V-Ni-Cu compound V3Ni9Cu2 in No. 65 by DFT-r2SCAN (remark: the magnetic order is undecided) => lead of parallel spins over the best other order -4 meV per magnetic atom
manganese cobalt boride (MnCo2B) in No. 62 by DFT-r2SCAN => lead of parallel spins over the best other order 130 meV per magnetic atom
copper manganese tantalum oxide (Cu3Mn2Ta2O12) in No. 201 by r²SCAN+U => lead of parallel spins over the best other order -69 meV per magnetic atom
CeSi in I41/amd by DFT-r2SCAN => lead of parallel spins over the best other order -17 meV per magnetic atom
Sr7Cu16HgO24 in Pmm2 by r²SCAN+U => lead of parallel spins over the best other order -157.3 meV per magnetic atom
Ti-Ta-Pd compound Ti9Ta3Pd16 in No. 123 by DFT-r2SCAN => lead of parallel spins over the best other order -71 meV per magnetic atom
Ti-Pt-Cd compound TiPt2Cd in No. 123 by DFT-r2SCAN (remark: the magnetic order is undecided) => lead of parallel spins over the best other order -2 meV per magnetic atom
VO2 in Pbca by DFT-r2SCAN => lead of parallel spins over the best other order 25 meV per magnetic atom
bismuth manganese telluride (Bi10MnTe7) in No. 12 by r²SCAN+rVV10 => lead of parallel spins over the best other order -16 meV per magnetic atom
Ta2VCo3 in P63/mmc by DFT-r2SCAN (remark: the magnetic order is undecided) => lead of parallel spins over the best other order 2 meV per magnetic atom
NiRh3 in Pm-3m by DFT-r2SCAN => lead of parallel spins over the best other order 46 meV per magnetic atom
manganese(II) fluoride (MnF2) in No. 29 by r²SCAN+U => lead of parallel spins over the best other order -11 meV per magnetic atom